{"formula": "rock-salt zirconium(III) nitride", "sg": "#225", "case": "+1% biaxial strain in the (001) plane", "xc": "PBE", "lowest optical-branch frequency at the BZ center (negative for an imaginary mode) [cm-1]": 449.3}
{"formula": "B4N3P", "sg": "#8", "case": "+0.75% biaxial strain in the (001) plane", "xc": "PBEsol", "lowest optical-branch frequency at the BZ center (negative for an imaginary mode) [cm-1]": 290.4, "mean high-frequency relative permittivity": 6.744, "polarization-averaged long-wavelength refractive index": 2.597}